According to hybrid DFT (HSE06), Zn-site Pb in sphalerite (ZnS) (total magnetic moment 0 μB for q = +2 and 1 μB for q = +1) has a transition level ε(2+/1+) measured from the VBM of 0.66 eV and a transition level ε(2+/1+) measured down from the CBM of 2.72 eV.

At the DFT (r2SCAN) level, a Ga atom (bonded to 4 O and 1 H; to 4 O without the defect; 1.81 Å from the defect) at interstitial H (charge -1; as H on metal; nearest metals Zn at 1.7 Å, Ga at 1.8 Å, In at 2.6 Å, Ga at 3.0 Å and Zn at 3.0 Å) in amorphous In-Ga-Zn oxide (In:Ga:Zn = 2:1:3) (remark: not checked against measurements; a learned potential made the glass; usually not the lowest form at this charge; without the cell's charged background, about 0.2 eV higher per unit of positive charge; with the core hole its sign may differ) shows a Ga 1s binding energy shift without final-state effects, relative to the Ga average in the defect-free film of -0.34 eV and an initial-state Ga 1s core-level shift (CLS) from the same atom's binding energy in the pristine structure of -0.20 eV.

According to rev-vdW-DF2, the reaction CO* → C* + O* on Ru/Si-terminated CsCl-type RuSi(110) precovered with 6.2 CO per nm² (A = 0.97 nm²) (remark: this method missed its lab check on clean surfaces' barriers; the surface itself rearranges) has a forward activation barrier from the adsorbed reactant of 2.35 eV, an activation barrier for the back reaction starting from separately adsorbed products of 1.90 eV, an apparent activation energy relative to the gas-phase reactant of 0.97 eV and a ΔE_TS relative to the clean surface (gas-phase reference for both) of -0.09 eV.

At the TASK level, interstitial Ag near the a-HfO₂/a-InGaZn₄O₇ interface (on the amorphous InGaZn₄O₇ side of interface 2 at 3.7 Å, 4 O neighbours in the +5 state and 3 O + 3 Zn in the +1 state) (remark: one site in one model; one charge is only metastable; the glass itself may hold the carrier; includes a wider rearrangement of the stack; involves a charge at which the stack's own anions bond to each other; the defect moves or rebonds away from this site; its depth differs with its charge) shows a thermodynamic transition level ε(+3/+2) relative to the valence band maximum of amorphous InGaZn₄O₇ of -0.08 eV.

According to RPBE on r2SCAN+rVV10 geometries, a shorted FeCAP made of (001)-oriented Pca21 Hf₀.₅Zr₀.₅O₂ and (111)-oriented, titanium-terminated TiN electrodes (8 cation planes thick, ordered alloy, rock-salt TiN strained to fit the film, single domain, polarization counted from cubic fluorite, with Si in place of all the outermost cations at its top interface, at the top electrode) (remark: the same calculation in r2SCAN+rVV10 missed its lab check; an interface reacted; includes any change in the interface's bonding) has an n-type SBH difference between polarization states (away from minus toward the electrode) of 1.06 eV.

At the PBEsol ΔSCF on r2SCAN+rVV10 geometries level, a C atom (in CH3O3S, which has no bond to the surface; bonded to 3 H and S) of reacted MeSO3H (split into CH3O3S (with no bond to the surface) and H (on N)) on amorphous Si₂N₂O slab with 1.7 NH₂/nm², 3.4 OH/nm² and 3.4 NH/nm² on its surface (adsorbate coverage of 0.85 per nm²) (remark: not checked against measurements; one small patch, and a learned potential made the glass; the surface is metastable, as it has a lower form; other products may be lower) shows a ΔE_B(C 1s) relative to gas-phase MeSO3H (C bound to 3 H and S) of -2.00 eV.

According to DFT (PBEsol), diffusion of the O self-interstitial along the (10-14) twin boundary in corundum Al2O3 (charge 0) (remark: the same calculation in r2SCAN missed its lab check) has a [-12-10] migration barrier of 1.63 eV, a [-2021] migration barrier of 1.53 eV, a minimum migration barrier over directions, relative to the bulk value of 0.42 eV and a migration barrier in the easiest direction minus the bulk's, plus the segregation energy of -1.42 eV.

At the HSE06 on r2SCAN geometries level, an O atom (bonded to 1 In, 2 Ga and 1 Zn at 1.88 to 2.27 Å) in amorphous In-Ga-Zn oxide (In:Ga:Zn = 2:3:1) (defect-free, quenched sample 8) (remark: such values missed their lab check; a learned potential made the glass) shows a nuclear quadrupole coupling constant C_Q of ¹⁷O of 4.33 MHz.

According to binary-encounter-Bethe (BEB) theory on G0W0 levels//ωB97X-D3(BJ), gaseous TaF2Cl2 (name: dichlorodifluorotantalum) (remark: not checked against measurements) has a peak value of the total electron ionisation cross-section Q_ion of 13.1 Å² and an E(σ_max) for electron-impact ionization of 81 eV.

At the harmonic transition-state theory on RPBE//rev-vdW-DF2 level, SiH₂I₂(ads) → SiHI₂(ads) + H(ads) on acac-precovered (1.9 nm⁻²) Ni/Si-terminated NiSi(111) (1.54 nm² cell, acac: acetylacetonate) (remark: a lower path may have been missed; the saddle is mainly another motion than the bond's breaking) shows a log10(k_rev/s⁻¹) at 300 °C, per site at unit coverages of 2.0 and a log10 of the reactive sticking coefficient at 300 °C, neglecting site blocking by the layer of -11.5.

At the DD-PBE0 level, H interstitial in amorphous Sn-Zn-O (Sn:Zn = 2:1) (remark: a learned potential made the glass; leaves out levels buried in the valence band) shows a σ of the occupied KS level of H over sites, charge -1 of 0.13 eV.

At the LAK on r2SCAN geometries level, an O atom (bonded to 3 Ga; 3.10 Å from the defect) at an O vacancy (charge +2; the missing O was bonded to 3 Ga; nearest metals Ga at 2.0 Å, Ga at 2.2 Å, Ga at 2.6 Å, Ga at 3.1 Å and Ga at 3.4 Å) in amorphous Ga2O3 (remark: such values missed their lab check; a learned potential made the glass) shows a nuclear quadrupole coupling constant C_Q of ¹⁷O of 5.56 MHz.

According to hybrid DFT (HSE06), a Pt interstitial defect in 4H-SiC (4H polytype, charge -1, spin 1/2, about C1 symmetry, nucleus: Si with 4 C at 1.87 to 1.90 Å and 1 Si at 2.54 Å, 2.54 Å from the atom with the most spin) (remark: the isotropic part lacks core polarization) has a ²⁹Si isotropic hf coupling (A_xx + A_yy + A_zz)/3 of -32.2 MHz and a silicon-29 dipolar hyperfine coupling constant (A∥ − A_iso)/2 of -0.57 MHz.

At the harmonic transition-state theory on optB88-vdW//rev-vdW-DF2 level, NH₃* + Br* → NH₂* + HBr* over the Mo/Si-terminated (110) face of tetragonal MoSi₂ (remark: the same calculation in rev-vdW-DF2 missed its lab check on barriers) shows a log10 k_fwd (s⁻¹ per site, unit coverages) at 200 °C of -4.4, a log10 k_fwd (s⁻¹ per site, unit coverages) at 300 °C of -1.6, a log10 k_fwd (s⁻¹ per site, unit coverages) at 400 °C of 0.4 and a log10(k_rev/s⁻¹) at 300 °C, per site at unit coverages of 9.9.

According to r2SCAN+rVV10, the band of the O-H stretch of weakly hydrogen-bonded OH bonded to Si (the higher in wavenumber of 2 such; 2 modes per cell) at the reacting site before the step Hf-O-H* + ZrCl4 → Hf-O-ZrCl3* + HCl (earlier: HfCl4 binds at O-H and loses Cl as HCl, then H2O replaces the grafted group's Cl with OH, releasing HCl (three times)) on (101) surface of α-cristobalite SiO₂ with 4.9 Q³ silanols/nm² (simulation cell of 1.6 nm²) (remark: such values missed their lab check in r2SCAN+rVV10) has a lowest harmonic normal-mode frequency within the band of 3747 cm⁻¹, a max. harmonic freq. in the band of 3777 cm⁻¹, a band position in the harmonic approximation with the electric vector perpendicular to the surface of 3750 cm⁻¹ and a harmonic frequency ω as probed by a surface-parallel IR field of 3763 cm⁻¹.

According to DFT (r2SCAN), an O atom (bonded to 4 Zn; 2.61 Å from the defect) at an O vacancy with one H 2.5 Å away (charge -1; as H on metal; the missing O was bonded to 1 In and 3 Zn; the metals nearest to the vacant site are Zn at 1.5 Å, Zn at 1.7 Å, In at 2.1 Å, Zn at 2.1 Å and Zn at 3.1 Å) in amorphous In-Zn-O with In:Zn = 1:3 (remark: not checked against measurements; a learned potential made the glass; it may ionize in a larger cell; metals trap two of the electrons, and in HSE06 such forms are almost never as stable as charge +1; without the cell's charged background, about 0.2 eV higher per unit of positive charge; with the core hole its sign may differ) has an O 1s binding energy shift without final-state effects, relative to the O average in the defect-free film of 0.52 eV and an initial-state O 1s core-level shift (CLS) from the same atom's binding energy in the pristine structure of -0.08 eV.

According to HISS, an O–vacancy defect pair (O_N–Va_N) in β-Si₃N₄ (N sites with 3 Si ligands, mean bond length 1.73 Å, and 3 Si ligands, mean bond length 1.74 Å, net spin moment 0 μB when the charge is 0 and 1 μB when it is -1, metastable geometry at charge -1) (remark: such values missed their lab check) has an E_em^vert (e⁻ capture, initial q = 0) of 0.49 eV, a vertical photoionisation energy for electron release from charge state -1 of 2.56 eV, a vertical luminescence energy for valence-band hole capture, initial defect charge -1 of 4.07 eV and an E_opt (vertical), hole photoionization to the valence band from charge 0 of 6.13 eV.

According to DFT (r2SCAN), a vacancy of F next to interstitial H in CaF2 [Fm-3m] (charge 0, Td symmetry, local vibrational mode: the only one, 3-fold degenerate) (remark: the H fills the vacancy) has a harmonic vibrational frequency of 956 cm⁻¹, a harmonic frequency from the reduced set of displacements used to compare functionals of 959 cm⁻¹ and a harmonic frequency with the defect's H replaced by D of 683 cm⁻¹.

According to LDA on r2SCAN+rVV10 geometries, a shorted FeCAP made of (001)-oriented Pca21 HfO₂ and (111)-oriented, hafnium-terminated HfN electrodes (thickness: 8 cation planes, electrodes: HfN (B1) strained to the film, model: abrupt single-domain, P reference: cubic fluorite) (remark: not checked against measurements; the electrode is strained by up to 5.8%) has an electric field across the film thickness (negative when opposing the polarisation) of 4.1 MV/cm.

According to hybrid DFT (HSE06), a Li–Mg defect pair (Li_Al–Mg_Al) in wurtzite AlN (charge 0, spin 3/2, about Cs symmetry, nucleus: Al with 4 N at 1.87 to 1.89 Å, 3.74 Å from the atom with the most spin, mean of 2 alike) (remark: the isotropic part lacks core polarization) has an isotropic component of the aluminum-27 hyperfine interaction of -8.88 MHz and a b(²⁷Al) = (A_∥ − A_iso)/2 of 0.36 MHz.

At the HSE06 on r2SCAN geometries level, an O atom (bonded to 3 In and 1 Zn; 2.64 Å from the defect) at an O vacancy holding one H (charge +1; as H on metal; the missing O was bonded to 3 In and 1 Zn; nearest metals In at 2.1 Å, In at 2.2 Å, Zn at 2.2 Å, In at 2.4 Å and Ga at 2.9 Å) in amorphous In-Ga-Zn oxide (In:Ga:Zn = 3:1:1) (remark: such values missed their lab check; a learned potential made the glass) shows a nuclear quadrupole coupling constant C_Q of ¹⁷O of 2.49 MHz.

According to LDA on r2SCAN+rVV10 geometries, a free-standing (01-12) film of 8 cation layers cut from α (corundum, R-3c) Al2O3 (indexed on a 4.8 × 4.8 × 13.0 Å cell, 2×2 cell, bare, doped with 1 La for Al per 97 Å² cell, dopants in the outermost cation layer) (remark: not checked against measurements) has a solution energy (taking up hexagonal La2O3 and giving off corundum) of -0.599 eV per La and a Δ(E_vac,near − E_vac,far) on doping (faces near to and far from the dopants) of -1.25 eV.

According to DFT (PBEsol), P diffusion along the coincidence interface of Rh(111) with Al-terminated α-Al2O3(0001) (matched at 3:1 surface cells, rotated by 30°, Al2O3 strained by -2.2% and -2.2%) (remark: the same calculation in r2SCAN missed its lab check; an idealized interface; the cell's two interfaces act on each other across the thin layer) has a relative energy of substitutional P, referenced to the most stable P state there of 0.00 eV, a relative stability of the P_Rh–V_Rh pair (energy above the most stable P state there) of 0.72 eV and a relative energy of the P interstitial or interstitialcy, referenced to the most stable P state there of 1.57 eV.

According to r2SCAN+rVV10//rev-vdW-DF2, RhCl(CO)₂(ads) → Rh(CO)₂(ads) + Cl(ads) on Rh(111) at a C₂H₅ precoverage of 5.0 nm⁻² (A = 1.01 nm²) (remark: the same calculation in rev-vdW-DF2 missed its lab check on clean surfaces' barriers; the slab's lower magnetic state isn't used) has an apparent activation energy relative to the gas-phase reactant of -2.69 eV and a ΔE_TS relative to the clean surface (gas-phase reference for both) of 1.19 eV.

According to r2SCAN+rVV10//rev-vdW-DF2, the reaction MoO2(acac)2* → MoO(acac)2* + O* on Mo(110) precovered with 14.3 Al per nm² (1.75 nm² cell, acac: acetylacetonate) (remark: the same calculation in rev-vdW-DF2 missed its lab check on clean surfaces' barriers; no saddle, as the path falls straight to the products; the top lies below the separated reactants or products) has a ΔE_max of the proposed path vs. adsorbed reactant of -0.04 eV and an E_max of the proposed path vs. gas-phase reactant of -6.04 eV.

At the transition-state theory on r2SCAN+rVV10 level, the reaction Si-H + HCl → Si-Cl + H2 of one molecule with one Si-H bond in amorphous hydrogenated silicon carbonitride (a-SiCN:H) containing 21 at.% hydrogen (Si₄₆N₃₂C₂₆H₂₈ model) (one 1.5 Å bond taken as typical, bond lengths at the attacked Si: 1.50 Å to H and 1.78, 1.82, 1.97 Å to C, outgoing H attached to 1 Si) (remark: not checked against measurements; the glass is a bond-switching model; other bonds change too; this glass's gap and easiest reactions may be those of defects; may be several orders of magnitude too high; no tunnelling or back reaction) shows a log10 rate coefficient (s⁻¹, molecule already at the bond, 25 °C) of -11.5 and a log10 per-bond rate (s⁻¹, equilibrated with 1 bar of gas, 25 °C) of -11.5.

At the r2SCAN+rVV10 level, an isolated Os adatom on single-layer MoSe₂ (remark: this method missed its lab check on barriers; the adatom is metastable, as it's lower once it enters or rearranges the surface; assumes that the spin changes freely along the path) shows a hopping barrier along the easiest diffusion direction of 1.237 eV.

At the HSE06 on r2SCAN geometries level, an O atom (bonded to 3 In; 2.91 Å from the defect) at an O vacancy holding one H (charge +1; as H on metal; the missing O was bonded to 4 In; nearest metals In at 2.1 Å, In at 2.2 Å, In at 2.3 Å, In at 2.8 Å and In at 3.8 Å) in In-Ga-Zn oxide (amorphous, 4:1:1 metal atomic ratio) (remark: such values missed their lab check; a learned potential made the glass) shows a nuclear quadrupole coupling constant C_Q of ¹⁷O of 5.16 MHz.

At the r2SCAN ΔSCF on r2SCAN+rVV10 geometries level, a surface Ir atom (bonded to 9 Ir, and to C of the adsorbate; 0.1 Å above the adsorbate-free surface's top heavy atom; one of 3 alike) beside intact adsorbed HfCp(NMe2)3 on clean Ir(111) surface (adsorbate coverage of 0.98 per nm²) (remark: its lab check passed, but had no case like this; partly dissociated, with a bond stretched by over 18%) shows a BE(Ir 4f7/2) relative to the Fermi edge with single-line experimental calibration of 60.47 eV, an Ir 4f7/2 CLS relative to the substrate component of -0.34 eV, an Ir 4f7/2 initial-state shift vs. the substrate line of -0.44 eV and an Ir 4f7/2 final-state shift vs. the substrate line of 0.10 eV.

At the LAK with a full core hole on r2SCAN geometries level, the mean spectrum of 8 random O atoms in amorphous In-Zn-O with In:Zn = 2:1 (defect-free, melt-quenched sample 5, broadened by 1 eV, energy scale aligned to the experimental peak of ZnO) (remark: such values missed their lab check; a learned potential made the glass) shows an O K-edge absorption onset at a cross section of 0.25 Mb of 531.37 eV, a normalized first moment of the O K-edge XAS spectrum over 528–548 eV of 538.22 eV and an energy of the absorption maximum in the single-peaked O K-edge spectrum of 533.5 eV.

According to DFT (r2SCAN), N_O near the Al₂O₃/GaN(0001) interface (1.1 Å into the amorphous Al2O3 from interface 1, the Ga face, (0001), of GaN against Al2O3, at a site bonded to 2 Al + 1 Ga, Fermi level at the VBM of GaN, against N2 molecules and O2 molecules) (remark: one site in one model; includes a wider rearrangement of the stack; its depth differs with its charge; not checked against measurements) has a formation energy of the defect with charge q = +2 of 5.57 eV and a formation energy of the defect with charge q = +1 of 5.87 eV.

According to DD-r2SCAN, an Al–O defect pair (Al_Ga–Oᵢ) in monoclinic ZnGaInO₄ [P2/m] (no cation disorder, net spin moment 1 μB in charge state -1 and 0 μB in charge state -2, charge state -2 being a metastable configuration) (remark: one charge is never the lowest (negative U); the pair isn't bound at some charges; such values missed their lab check) has a vertical photoionisation energy for electron release from charge state -2 of 2.52 eV and a vertical luminescence energy for valence-band hole capture, initial defect charge -2 of 1.57 eV.